formula, symmetry, case, functional, remark, result
"zinc-blende ZnS(110) with 1 ML of H2S (one per surface Zn), one-third dissociated into SH and H", -, "loss peak (mostly the S-H stretch of weakly hydrogen-bonded SH2 bonded to Zn; the higher in wavenumber of 2 such) in the infrared difference spectrum (after less before, reacting groups only, field normal to the surface, 20 cm-1 line width) of the step S-H* + SiMe3(NMe2) → S-SiMe3* + HNMe2, 1.2 nm² cell", r²SCAN+rVV10, the product may have lower forms, harmonic wavenumber 2445 cm-1
CuAl2, I4/mcm, "randomly placed Zn atoms on Al sites, 6.2 per 100 lattice sites, or 9% of the Al sites", PBEsol, -, typical distance from Zn to the nearest Zn 3.68 Å; typical distance from Zn to the nearest Cu 2.56 Å; typical distance from Zn to the nearest Al 2.69 Å; typical distance from Cu to the nearest Cu 2.39 Å; typical distance from Cu to the nearest Al 2.54 Å; typical distance from Al to the nearest Al 2.70 Å
anatase TiO2, I41/amd, "Al on Ti's site next to N on O's site, charge +1, C1 but nearly Cs symmetry, local vibrational mode: the only one, mainly a stretch of O-N", PBEsol at r²SCAN's lattice, "its lab check passed, but had no case like this", harmonic wavenumber 1181 cm-1
zinc blende gallium monoarsenide, -, "Cr_Ga, charge -1, spin 2, about Cs symmetry, nucleus: Ga with 4 As at 2.43 to 2.47 Å, 3.99 Å from the atom with the most spin, mean of 2 alike", DD-PBE0 on HSE06 geometries, the isotropic part lacks core polarization, isotropic ⁶⁹Ga hyperfine coupling a 37.7 MHz; axial ⁶⁹Ga hyperfine coupling b (A∥ = a + 2b) 0.59 MHz